Computed values

β-trisilicon tetranitride, Mn substitutional on Si (MnSi), charge -2, spin 5/2, about Cs symmetry, nucleus: Si with 4 N at 1.64 to 1.75 Å, 3.1 Å from the atom with the most spin / HSE06 (remark: the isotropic part lacks core polarization) / principal ²⁹Si hyperfine value (smallest in size) -2.07 MHz / principal ²⁹Si hyperfine value (middle in size) -2.20 MHz / principal ²⁹Si hyperfine value (largest in size) -3.48 MHz
diamond cubic Si (Fd-3m), interstitial C next to interstitial N, charge 0, spin 1/2, about Cs symmetry, nucleus: Si with 4 Si at 2.33 to 2.36 Å, 3.15 Å from the atom with the most spin, mean of 2 alike / HSE06 (remark: the isotropic part lacks core polarization) / principal ²⁹Si hyperfine value (smallest in size) -30.6 MHz / principal ²⁹Si hyperfine value (middle in size) -31.8 MHz / principal ²⁹Si hyperfine value (largest in size) -45.0 MHz
4H-carborundum, Si monovacancy next to a Ti substitutional on Si (VSi–TiSi), 4H polytype, charge -2, spin 1, on the hexagonal site of Si and the quasi-cubic site of Si, about Cs symmetry, nucleus: Si with 4 C at 1.83 to 1.91 Å, 1.83 Å from the atom with the most spin, mean of 2 alike, the highest in isotropic coupling's size of 3 such / HSE06 (remark: the isotropic part lacks core polarization) / principal ²⁹Si hyperfine value (smallest in size) 12.8 MHz / principal ²⁹Si hyperfine value (middle in size) 12.9 MHz / principal ²⁹Si hyperfine value (largest in size) 13.2 MHz
sinoite (disilicon dinitride oxide), Ge substitutional on Si (GeSi), charge -1, spin 1/2, about C1 symmetry, nucleus: Si with 1 O at 1.61 Å and 3 N at 1.73 to 1.75 Å, 2.99 Å from the atom with the most spin / HSE06 (remark: this charge is never the stable one; the isotropic part lacks core polarization) / principal ²⁹Si hyperfine value (smallest in size) 9.28 MHz / principal ²⁹Si hyperfine value (middle in size) 12.1 MHz / principal ²⁹Si hyperfine value (largest in size) 12.4 MHz
α-quartz SiO2 (P3221), Al on Si's site, charge 0, spin 1/2, about C1 symmetry, nucleus: Si with 4 O at 1.60 to 1.62 Å, 3.56 Å from the atom with the most spin / HSE06 (remark: HSE06, which gave the structure, may spread the hole too far; the isotropic part lacks core polarization) / principal ²⁹Si hyperfine value (smallest in size) 1.88 MHz / principal ²⁹Si hyperfine value (middle in size) 2.91 MHz / principal ²⁹Si hyperfine value (largest in size) 3.04 MHz
HfSiO4 (I41/amd), N on O's site next to a vacancy of O, charge 0, spin 1/2, about Cs symmetry, nucleus: Si with 4 O at 1.63 to 1.65 Å, 5.5 Å from the atom with the most spin / HSE06 (remark: this charge is never the stable one; the isotropic part lacks core polarization) / principal ²⁹Si hyperfine value (smallest in size) -11.2 MHz / principal ²⁹Si hyperfine value (middle in size) -11.3 MHz / principal ²⁹Si hyperfine value (largest in size) -12.7 MHz
zinc-blende Si0.5Ge0.5 (F-43m), Si interstitial (Si(i)), an ordered alloy, charge -1, spin 1/2, about C1 symmetry, nucleus: Si with 4 Ge at 2.40 to 2.41 Å, 2.96 Å from the atom with the most spin, mean of 2 alike / HSE06 (remark: the state is in doubt; probably depends on the cell's size; the isotropic part lacks core polarization) / principal ²⁹Si hyperfine value (smallest in size) -95.2 MHz / principal ²⁹Si hyperfine value (middle in size) -96.5 MHz / principal ²⁹Si hyperfine value (largest in size) -103 MHz